Simulation summary

According to HSE06, Sc₄N₂S₃ (Pnnm, no. 58) has a magnetization M of 0.00 μB per atom.
According to r2SCAN+U, the manganese rhenium fluoride MnReF₆ (R3, no. 146) (remark: the magnetic order is undecided) has a magnetization M of 1.00 μB per atom.
According to r2SCAN, the tantalum ruthenium iridium boride Ta₂Ru₅IrB (P4/nmm, no. 129) has a magnetization M of 0.00 μB per atom.
According to r2SCAN+D4, SiPH₄I₃ (P1, no. 1) has a magnetization M of 0.00 μB per atom.
According to r2SCAN, the calcium nickel manganese oxide CaNi₄Mn₃O₈ (R3̄m, no. 166) has a magnetization M of 0.31 μB per atom.
At the r2SCAN+U level, FeRuO(PO₄) (C2/c, no. 15) shows a magnetization M of 0.00 μB per atom.
At the r2SCAN level, the hafnium nickel telluride Hf₆NiTe₂ (P6̄2m, no. 189) shows a magnetization M of 0.00 μB per atom.
According to r2SCAN+rVV10, Si6C8N3F15 (P3) has a magnetization M of 0.00 μB per atom.
At the PBE level, the magnesium beryllium fluoride MgBeF₄ (Pmn2₁, no. 31) shows a magnetization M of 0.00 μB per atom.
At the r2SCAN level, MgV₃(BO₃)₂(CO₃)₂ (P1̄, no. 2) shows a magnetization M of 0.35 μB per atom.
According to r2SCAN, Ba6O5(OH)2 (P1) has a magnetization M of 0.00 μB per atom.
At the PBE level, intermetallic Nb₂ZnBi₂ (Immm, no. 71) shows a magnetization M of 0.00 μB per atom.
According to r2SCAN, the manganese iridium phosphide Mn₄Ir₆P (I4/mmm, no. 139) has a magnetization M of 0.00 μB per atom.
According to PBE, Ni₃Os₂Si₂O₁₂ (C2/m, no. 12) has a magnetization M of 0.21 μB per atom.
At the r2SCAN level, the sodium chromium vanadium fluoride NaCrVF₆ (P4₂nm, no. 102) shows a magnetization M of 0.00 μB per atom.
At the PBE level, the ruthenium beryllium silicide RuBeSi (I4mm, no. 107) shows a magnetization M of 0.00 μB per atom.